Calculated properties

DFT (PBE) run on hexagonal Mo3N4Ta [P-6m2, No. 187] finished: density of states within about 0.2 eV of the Fermi energy = 0.331 states/eV per atom
r2SCAN meta-GGA run on KYTe2 [R-3m] (remark: doubtful: it includes the strain energy of another functional's geometry) finished: formation energy per atom = -1.7 eV per atom